Simulation summary

[scalar-relativistic MP2] pair of neutral Zr and Cd atoms in vacuum, lowest electronic state found, spin-unrestricted (remark: unlike r2SCAN's): twice the total spin projection (2S_z) at 0.45 Å = 4, twice the total spin projection (2S_z) at 0.5 Å = 4
[scalar-relativistic r2SCAN] an isolated pair of neutral Mg and Xe atoms, lowest electronic state found, spin-unrestricted: twice the total spin projection (2S_z) at 1.2 Å = 0.00, twice the total spin projection (2S_z) at 1.3 Å = 0.00, twice the total spin projection (2S_z) at 1.4 Å = 0.00, twice the total spin projection (2S_z) at 1.5 Å = 0.00, twice the total spin projection (2S_z) at 1.6 Å = 0.00, twice the total spin projection (2S_z) at 1.8 Å = 0.00